r2SCAN+rVV10 gives PdNiGa [P4/nmm] a formation energy of -0.45 eV per atom.

DFT (PBEsol) gives ZrTiNbN3 [P3m1] a formation energy of -1.66 eV per atom.

HSE06 hybrid DFT predicts that YPdCu4 [R3m] has a formation energy of -0.36 eV per atom.

DFT-LDA gives C2Hf3Si2V [P3m1, trigonal] (remark: doubtful: it includes the strain energy of another functional's geometry) a formation energy of -0.74 eV per atom.

PET-OMat-S (machine-learned potential) gives calcium tin nitride (Ca4SnN4) [P-1, triclinic] a formation energy of -0.78 eV per atom.

r2SCAN meta-GGA gives Br2I2MoO [C2/m, monoclinic] (remark: doubtful: it includes the strain energy of another functional's geometry) a formation energy of -0.90 eV per atom.

optB86b-vdW predicts that Br3ClI8 [P1, triclinic] (remark: doubtful: it includes the strain energy of another functional's geometry) has a formation energy of -0.50 eV per atom.

BLYP gives PtAu5 intermetallic [Cmmm, orthorhombic] (remark: doubtful: it includes the strain energy of another functional's geometry) a formation energy of 0.09 eV per atom.

r2SCAN meta-GGA gives Ag2HgS4Si [I-42m, tetragonal] a formation energy of -0.43 eV per atom.

AM05 gives magnesium iridium nickel carbide (MgIrNi2C) [P4/mmm, tetragonal] a formation energy of -0.14 eV per atom.

DFT-LDA gives Ga2S3Te2 [C2/m, monoclinic] a formation energy of -0.38 eV per atom.

HSE06 hybrid DFT predicts that mercury gallium lead bromide (HgGa2PbBr4) [C2/m, monoclinic] has a formation energy of -0.68 eV per atom.

r2SCAN meta-GGA gives gold gallium antimonide (Au3GaSb2) [I4/mmm, tetragonal] a formation energy of -0.04 eV per atom.

MACE-MPA-0 (machine-learned potential) gives lead cadmium telluride (Pb4CdTe5) [I4/mmm, tetragonal] a formation energy of -0.40 eV per atom.

r2SCAN meta-GGA gives indium lutetium scandium oxide (In6LuScO2) [Fm-3m, cubic] a formation energy of -0.40 eV per atom.

optB86b-vdW gives MnPt2 intermetallic [Immm, orthorhombic] (remark: not the ground state; doubtful: it includes the strain energy of another functional's geometry) a formation energy of -0.21 eV per atom.